Calculated properties

Within r²SCAN+rVV10 with HSE06 band edges, Fm-3m ErAs(100) on P-3m1 Ba3MgNb2O9(01-11) (remark: this method failed a lab check: a barrier's change between two metals on one substrate; 4f levels left out) is found to have a Φ_Bn of 0.28 eV and a Φ_Bp of 3.98 eV. P-4m2 AlInAs2(100) [zincblende (110)] on P4/nmm LaCuOS(102) was studied in r²SCAN+rVV10 with HSE06 band edges, where its hole barrier from AlInAs2 into LaCuOS equals 0.54 eV and its electron barrier from LaCuOS into AlInAs2 equals -0.92 eV. a LaH2(111)/AlGaN2(010) [wurtzite (10-10)] stack was studied in r²SCAN+rVV10, where its shortest interatomic distance across the interface equals 1.67 angstrom and its interface dipole potential equals -1.55 eV. ZnTe(100) on a MgGeAs2(001) substrate was studied in r²SCAN+rVV10 with HSE06 band edges (remark: not checked against measurements), where its hole barrier from ZnTe into MgGeAs2 equals 0.35 eV and its electron barrier from MgGeAs2 into ZnTe equals 0.87 eV.